First-principles data

At the DFT-r2SCAN level, a freestanding 2.99-nm-thick (0001)-oriented thin film of ruthenium (Ru) (P6₃/mmc) (slab of 14 atomic layers, ordered N adlayer (7.9 atoms/nm²) on the top surface, 300 K, transport along [112̄0], projected onto atomic spheres) shows a fraction of the ballistic conductance carried by the adsorbed N atoms of 0.6 %, a fraction of the ballistic conductance carried by layer 1 from the top of 6.8 %, a fraction of the ballistic conductance carried by layer 2 from the top of 6.8 %, a fraction of the ballistic conductance carried by layer 3 from the top of 6.5 %, a fraction of the ballistic conductance carried by layer 4 from the top of 6.6 % and a fraction of the ballistic conductance carried by layer 5 from the top of 6.7 %.
According to DFT-r2SCAN, a freestanding 0.73-nm-thick (111)-oriented thin film of molybdenum (Mo) (Im3̄m) (slab of 8 atomic layers, ordered H adlayer (5.8 atoms/nm²) on the top surface, 300 K, transport along [101̄], projected onto atomic spheres) has a fraction of the ballistic conductance carried by layer 6 from the top of 16.4 %, a fraction of the ballistic conductance carried by layer 7 from the top of 16.2 % and a fraction of the ballistic conductance carried by layer 8 from the top of 15.3 %.